Within PET-MAD-S 1.6 (machine-learned potential), Ta<sub>3</sub>W<sub>5</sub> (110) [P4/mmm, tetragonal] (9.0 Å thin film) is found to have a surface energy σ of 3.18 J/m2.

monoclinic germanium(IV) oxide (001) [P2<sub>1</sub>/c, monoclinic] (9.6 Å thin film) was studied in MS-B86bl (remark: doubtful: it includes the strain energy of another functional's geometry), where its surface energy σ equals 0.87 J/m2.

Within r2SCAN+SOC, the (10-10) surface of PdPtGe [P63mc] (14.2 Å film) (remark: doubtful: it includes the strain energy of another functional's geometry) is found to have a surface energy σ of 1.74 J/m2.

Within HSE06, the (10-10) surface of Sc4Pd2AuGa [R-3m] (6.7 Å film) (remark: doubtful: it includes the strain energy of another functional's geometry) is found to have a surface energy σ of 1.41 J/m2.

Within MEAM (force field), MnFe<sub>3</sub>Co<sub>2</sub> (010) [Cmmm, orthorhombic] (17.9 Å thin film) is found to have a surface energy σ of 2.23 J/m2.

Within r²SCAN, the (11-20) surface of CoPdCuSn [P3m1] (5.8 Å film) is found to have a surface energy σ of 0.15 J/m2.

Within HSE06, Zn<sub>2</sub>CdTe<sub>3</sub> (100) [Cmc2<sub>1</sub>, orthorhombic] (6.6 Å thin film) is found to have a surface energy σ of 0.23 J/m2.

CeIrGe<sub>3</sub> (100) [I4mm, tetragonal] (4.4 Å thin film) was studied in r²SCAN (remark: doubtful: it includes the strain energy of another functional's geometry), where its surface energy σ equals 1.08 J/m2.